Calculated properties

V_O defect in amorphous In-Zn oxide, In/Zn = 1/3, mean over samples by r2SCAN meta-GGA (remark: a learned potential made the glass; not checked against measurements; the RPA puts such levels lower in energy; some of its traps are shallow in r2SCAN, and may ionise in a larger cell) => thermodynamic (+2/0) level measured downwards from the conduction band minimum, with the site optimized separately for each charge state -0.58 eV
reaction Ru(C2H5)Cp(CO)* → Ru(C2H5)(Cp)* + CO* on Ru(10-15) by rev-vdW-DF2 (remark: the barrier may be far too high, as the path may not begin at the reactant's lowest pose) => d(Ru–C) at the transition state for the bond being cleaved 2.45 Å, absolute value of the transition-state imaginary frequency, frozen slab 177 cm-1, q$_{Bader}$(ads) at the TS -0.72 e, zero-point energy correction to the forward activation energy -0.03 eV
the gas-phase reaction Al(EtCp)Cl2 → Al(CH3)Cl2 + cyclo[C(CH2)CHCHCHCH] by r²SCAN+rVV10//PBE0-D3(BJ) (remark: not checked against measurements) => molar reaction enthalpy at 298 K 162.0 kJ/mol
lutetium nickel germanide Lu$_{3}$Ni$_{2}$Ge$_{3}$ (Cmcm, orthorhombic), r2SCAN structure, axes a < b < c by HSE06 hybrid DFT => ballistic conductance per unit area across the (111) plane 0.297 ×10¹⁵ S/m²